We ran r²SCAN with semicore states on an O atom (bonded to 1 In, 1 Ga and 2 Zn at 1.86 to 2.18 Å) in InGaZnO$_4$ (amorphous, quench rate = 3 K/ps) (defect-free, quenched sample 6) (remark: such values missed their lab check; a learned potential made the glass; the sign means little, as η is near 1) and found that its ¹⁷O quadrupolar coupling constant C_Q is -3.44 MHz.
When the first intermediate in the aqueous cleavage of the Si-O bond of SiF3-OZr(OH)3 (a cluster model of a silicate of Zr) by water (helped by H3PO4) (3 further explicit waters, etchant at 1 mol/L, associative path; at this point: adduct) is calculated with ωB97M-V/SMD//B3LYP-D4, the Wiberg bond order between the central Si and the leaving O is 0.72, the intrinsic atomic orbital partial charge on the central silicon atom is 1.98 e and the charge of the departing O atom in the intrinsic atomic orbital basis is -0.90 e.